## HfPt2SSe5 (P3m1, No. 156)
rev-vdW-DF2 results
heat of formation: -0.7 eV atom⁻¹

## SnZrGe2O8 (P-42m, No. 111)
WC results
remark: doubtful: it includes the strain energy of another functional's geometry
heat of formation: -1.9 eV atom⁻¹

## InBiV2O8 (I-4, No. 82)
HSE06 results
heat of formation: -2.0 eV atom⁻¹

## InGaN2 (P-3m1, No. 164)
LDA results
heat of formation: -0.2 eV atom⁻¹

## La2YSbAs (Pmc2_1, No. 26)
r2SCAN results
heat of formation: -1.3 eV atom⁻¹

## MoRu2Ni (P4/mmm, No. 123)
RPA@r2SCAN results
heat of formation: 0.0 eV atom⁻¹

## cobalt digermanide (I4/mcm, No. 140)
r2SCAN results
heat of formation: 0.1 eV atom⁻¹

## SnGe5N8 (F-43m, No. 216)
HSE06 results
heat of formation: 0.1 eV atom⁻¹

## HfZrPt2Pd4 (P4/mmm, No. 123)
PBEsol results
heat of formation: -0.9 eV atom⁻¹

## hafnium diselenide (P6_3/mmc, No. 194)
WC results
remark: doubtful: it includes the strain energy of another functional's geometry
heat of formation: -1.2 eV atom⁻¹

## ZnIrF6 (R-3, No. 148)
PBEsol results
heat of formation: -1.8 eV atom⁻¹

## U2NiCdSn2 (P-6m2, No. 187)
PBEsol results
heat of formation: 0.0 eV atom⁻¹

## HfPdCo (I4mm, No. 107)
PBEsol results
heat of formation: -0.4 eV atom⁻¹

## Au2Ag2Ga (P4/mbm, No. 127)
r2SCAN results
heat of formation: 0.0 eV atom⁻¹

## Cu2HgSnS2Se2 (Ama2)
LDA results
remark: doubtful: it includes the strain energy of another functional's geometry
heat of formation: -0.3 eV atom⁻¹

## Ga4S3Se2Te (Cm, No. 8)
r2SCAN+D3(BJ) results
remark: doubtful: it includes the strain energy of another functional's geometry
heat of formation: -0.6 eV atom⁻¹

## Hf3Sn2 (P4/mbm, No. 127)
optB86b-vdW results
heat of formation: -0.3 eV atom⁻¹

## YTi2Ge4 (Immm, No. 71)
HSE06 results
heat of formation: -0.5 eV atom⁻¹

## La4TiAsTe2 (P2/m)
r2SCAN results
heat of formation: -1.1 eV atom⁻¹

## Sr2Pd2Al (Fdd2, No. 43)
rev-vdW-DF2 results
heat of formation: -0.7 eV atom⁻¹

## Hf4TiPt3 (Cmmm, No. 65)
LAK results
remark: doubtful: it includes the strain energy of another functional's geometry
heat of formation: -0.8 eV atom⁻¹

## NpCo2 (Fd-3m, No. 227)
MACE-MPA-0 (machine-learned potential) results
heat of formation: -0.1 eV atom⁻¹

## TaNbS5 (P4/nmm, No. 129)
PBEsol results
heat of formation: -0.6 eV atom⁻¹

## Lu4InGaN2 (P-6m2)
r2SCAN+SOC results
heat of formation: -1.2 eV atom⁻¹